Calculated properties

compound; system; theory; remark; incident electron energy at maximum ionization cross section [eV]
gaseous InCl2(OSiH3); name: dichloro(siloxo)indium; binary-encounter-Bethe (BEB) theory on G0W0 levels//ωB97X-D3(BJ); not checked against measurements; 74
gaseous BFCl; name: chlorofluoroboron; binary-encounter-Bethe (BEB) theory on G0W0 levels//ωB97X-D3(BJ); not checked against measurements; 81
gaseous Ga(NH2)(NHtBu)2; name: amidobis(tert-butylamido)gallium; binary-encounter-Bethe (BEB) theory on Hartree-Fock orbitals with an ωB97M-V threshold; not checked against measurements; 78
gaseous B(vinyl)Cl2; name: dichloro(vinyl)borane; binary-encounter-Bethe (BEB) theory on G0W0 levels//ωB97X-D3(BJ); not checked against measurements; 70
gaseous H2O2; name: hydrogen peroxide; binary-encounter-Bethe (BEB) theory on G0W0 levels//ωB97X-D3(BJ); not checked against measurements; 97
gaseous SCl3; name: sulfur trichloride; binary-encounter-Bethe (BEB) theory on G0W0 levels//ωB97X-D3(BJ); not checked against measurements; 67
gaseous B(CF3)Cl2; name: dichloro(trifluoromethyl)borane; binary-encounter-Bethe (BEB) theory on G0W0 levels//ωB97X-D3(BJ); not checked against measurements; 91
gaseous SbCl2(OMe); name: dichloro(methoxo)antimony; binary-encounter-Bethe (BEB) theory on G0W0 levels//ωB97X-D3(BJ); not checked against measurements; 70
gaseous C2H6; name: ethane; binary-encounter-Bethe (BEB) theory on G0W0 levels//ωB97X-D3(BJ); not checked against measurements; 74
gaseous CH3CHFCH3; name: 2-fluoropropane; binary-encounter-Bethe (BEB) theory on G0W0 levels//ωB97X-D3(BJ); not checked against measurements; 85
gaseous AlMe2(OSiH3); name: dimethyl(siloxo)aluminium; binary-encounter-Bethe (BEB) theory on G0W0 levels//ωB97X-D3(BJ); not checked against measurements; 70
gaseous SnMe(CF3); name: methyl(trifluoromethyl)tin; binary-encounter-Bethe (BEB) theory on G0W0 levels//ωB97X-D3(BJ); not checked against measurements; 85
gaseous In(allyl)3; name: tris(allyl)indium; binary-encounter-Bethe (BEB) theory on G0W0 levels//ωB97X-D3(BJ); not checked against measurements; 70
gaseous GeF(OH)2; name: fluorodihydroxogermanium; binary-encounter-Bethe (BEB) theory on G0W0 levels//ωB97X-D3(BJ); not checked against measurements; 92
gaseous GeF4(OMe2); name: (dimethyl ether)tetrafluorogermanium; binary-encounter-Bethe (BEB) theory on G0W0 levels//ωB97X-D3(BJ); not checked against measurements; 100
gaseous SeH(NEtMe); name: (ethylmethylamido)hydridoselenium; binary-encounter-Bethe (BEB) theory on G0W0 levels//ωB97X-D3(BJ); not checked against measurements; 68